compound	symmetry	system	method	average κL at room temperature (MLIP, BTE) [W/(m K)]	lattice thermal conductivity along the most conductive direction at room temperature from the Boltzmann transport equation with a machine-learned potential [W/(m K)]	lattice thermal conductivity along the least conductive direction at room temperature (BTE, machine-learned potential) [W/(m K)]	lattice thermal conductivity anisotropy ratio κ_max/κ_min at room temperature (BTE, machine-learned potential)	average isotopically pure lattice thermal conductivity at room temperature (BTE, machine-learning potential) [W/(m K)]	average phonon linewidth-to-frequency ratio at room temperature from the Boltzmann transport equation with a machine-learned interatomic potential [%]
CoCuO2	P6_3/mmc	temperature: 300	Boltzmann equation in PET-MAD, on a structure that the potential relaxed and DFT didn't	98.48	102.72	89.99	1.14	101.61	2.10
CdHfO3	Pnma	temperature: 300	Boltzmann equation in PET-MAD, on a structure that the potential relaxed and DFT didn't	4.19	4.50	3.65	1.23	4.21	2.78
CrF6Mn	P-1	temperature: 300	Boltzmann equation in PET-OMat, on a structure that the potential relaxed and DFT didn't	5.31	6.98	3.88	1.80	5.32	3.30
Li5InSe4	Pbca	temperature: 300	Boltzmann equation in PET-MAD, on a structure that the potential relaxed and DFT didn't	1.53	1.69	1.32	1.28	1.54	3.88